With HSE06 (relaxed in HSE06), we obtain for one added water molecule (whole or as two hydroxyls) in amorphous InGaZnO4 (remark: a learned potential made the glass; not checked against measurements, and a related check on crystals missed) a standard deviation over sites beside voids of the energy as two hydroxyls less that as the whole molecule of 0.16 eV.